Computed values

We ran r²SCAN+rVV10 on the (123̄8) facet of rhombohedral Mo1 Nb6 Ru1 in R3̄m and found that its specific surface energy is 3.0 J/m2.
When cubic ordered InSb₀.₈₇₅As₀.₁₂₅ in F4̄3m (temperature: 300, grain: 20) is calculated with Boltzmann equation in PET-MAD, on a structure that the potential relaxed and DFT didn't, the relative weight of the four-phonon channel in the scattering of phonons that carry heat, from MLIP-based Boltzmann transport at 300 K is 15.0 %, the Λ at κ_cum/κL = 0.5 (MLP-based phonon BTE, 300 K) is 283.4 nm, the MLIP lattice thermal conductivity in the a direction at 300 K from the phonon BTE is 12.22 W/(m K), the lattice thermal conductivity κb at 300 K from BTE calculations with an ML potential is 12.22 W/(m K) and the phonon thermal conductivity along the c axis at 300 K from the BTE with an ML potential is 12.22 W/(m K).